DFT results

* Ge3Si2 in R-3m, (0001)-plane biaxial strain: +1.5%: GFN1-xTB (tight binding) (remark: without LO-TO splitting) top optical phonon 400 cm⁻¹
* Rb2CuAuC4 in Pmmm, at 1 GPa: r²SCAN (remark: without LO-TO splitting) top optical phonon 2048 cm⁻¹
* Sr2PtO4 in Cmmm: GGA-PBEsol (remark: without LO-TO splitting) top optical phonon 525 cm⁻¹
* Li2RuIn in F-43m: HSE12 (remark: without LO-TO splitting) top optical phonon 391 cm⁻¹
* SrSnSO6 in P312: PET-OMat-S (machine-learned potential) (remark: without LO-TO splitting) top optical phonon 709 cm⁻¹
* CdY2Ag in P4/mmm: SG4 (remark: without LO-TO splitting) top optical phonon 147 cm⁻¹
* Mg2Sc3Ag in P4/mmm: GGA-PBEsol (remark: without LO-TO splitting) top optical phonon 263 cm⁻¹
* BGaAl3As5 in Imm2: GGA-PBEsol (remark: without LO-TO splitting) top optical phonon 563 cm⁻¹